First-principles data

Crystal, Space group, Theory, "Speed of sound (longitudinal, polycrystalline) [km s⁻¹]", Transverse elastic wave velocity in the polycrystal [km s⁻¹], Debye characteristic temperature from elastic data [K]
Ti2NbMoN2, Imm2, GGA-PBEsol, 6.477, 3.245, 466.7
LaLu3N2Se2F2, "Cm, No. 8", GGA-PBEsol, 3.873, 2.128, 267.2
Re2CoZn, "P4mm, No. 99", GGA-PBEsol, 4.819, 2.369, 335.7
SrCaAgBi, "F-43m, No. 216", MACE-MPA-0 (machine-learned potential), 2.817, 1.478, 157.1
GaAlB2P4, "Amm2, No. 38", GGA-PBEsol, 8.288, 4.941, 652.0
Ga3AlSb2As2, Amm2, MACE-MPA-0 (machine-learned potential), 4.298, 2.386, 265.0
La3ScS, "Pm-3m, No. 221", PET-OMat-S (machine-learned potential), 3.961, 2.205, 225.1
LaRhPt, Imma, GGA-PBEsol, 4.310, 2.145, 269.9
Sn6SiGe5, Cm, HSE06 hybrid DFT, 4.454, 2.672, 288.7
YCu4Ga, "Cmmm, No. 65", GGA-PBEsol, 5.022, 2.643, 359.1
NiGaAs, F-43m, MACE-MPA-0 (machine-learned potential), 4.490, 2.048, 272.5
VMoGe4, C2/m, GGA-PBEsol, 6.347, 3.934, 528.8